a (010)-oriented La4MnSe7 surface [Cm] (La4MnSe7-terminated, with La4MnSe7 beneath) was studied in r2SCAN+rVV10, where its filled surface states above valence top equals 0.37 eV and its tensile surface stress averaged over directions equals 0.9 N/m. Within r2SCAN, a (100)-oriented BaCaV2O7 surface [Pnma] (O-terminated, with Ba beneath) is found to have a filled surface states above valence top of 0.64 eV and a tensile surface stress averaged over directions of 0.6 N/m. Within r2SCAN+U, a (10-1)-oriented Ca2CoSbO6 surface [P21/c] (terminated by 2 O, with O beneath) is found to have a filled surface states above valence top of 0.24 eV, an empty surface states below conduction bottom of 0.25 eV and a tensile surface stress averaged over directions of 2.1 N/m. a (11-20)-oriented Sr3In(BO3)3 surface [R-3] (SrO-terminated, with Sr beneath) was studied in r2SCAN, where its filled surface states above valence top equals 0.40 eV and its tensile surface stress averaged over directions equals 0.4 N/m.